Computed values

- CaNi4Ga8 [C2/m], Ge substituting for Ga (site 3 of 4), 1 in 16: HSE N(E) within ~0.4 eV of EF 0.268 states/eV per atom
- Zr-Sc-Ir-Co compound Zr2ScIr6Co3 [C2/m]: GGA-PBEsol bulk modulus 254 GPa
- Hf-Al compound Hf8Al [I4/mmm]: PET-OMat-S (machine-learned potential) bulk modulus 98 GPa
- Hf2CuGe2 (hafnium copper germanide) [C2/m], (100) surface plane, 8.9 Å slab: HSE work function 4.0 eV
- Na-Ni-In compound NaNi2In2 [P-1]: GGA-PBEsol N(E) within ~0.4 eV of EF 0.609 states/eV per atom, arithmetic mean of the Voigt and Reuss shear moduli 19.76 GPa, Hill Young's modulus EH 53.32 GPa, Poisson's ratio (Voigt–Reuss–Hill average) 0.349, aggregate compressional wave velocity VP 3.679 km/s, speed of sound (shear waves, polycrystal) 1.770 km/s
- Rh5CuAl6 [Immm], (001) surface, 19.1 Å film: GGA-PBEsol work function 4.8 eV
- NbMo3Se6Te2 [P1], Bi substituting for Te (next to 1 Mo and 2 Nb), 1 in 4: r²SCAN+D3(BJ) (remark: doubtful: the average over energy may be far from the value at the Fermi level itself, and can even change the other way) N(E) within ~0.4 eV of EF 0.211 states/eV per atom
- Mo2STe3 [C2/m], 2D sheet, 1 layer thick: r²SCAN (remark: doubtful) electron affinity (EA) 4.2 eV
- PbI2, Ag substituting for Pb in a sheet, 1 in 12: HISS (remark: doubtful: differences from other cells or methods may come from unequal k-meshes, smearings or other settings) computed largest gap near EF 2.894 eV, computed occupied-unoccupied gap 0.423 eV
- Ca2AlNbO6 [P21/c], (010) surface, 8.1 Å film: HISS electron affinity (EA) 2.4 eV
- BiSb2GaSe6, 2D sheet: DFT-LDA ionization energy 5.5 eV
- Tl2Se3 [C2/c], (010) surface, 6.3 Å film: GGA-PBEsol E_surf 0.2 J m⁻²